DFT results

Formula; System; Functional; Remark; Segregation energy from a substitutional site in bulk Ir (negative if bound) [eV]
Mn impurity in the Σ5 (001) twist GB of fcc Ir; substitutional at the most compressed Ir site, one solute per 0.74 nm²; r2SCAN; this method missed its lab check; -0.07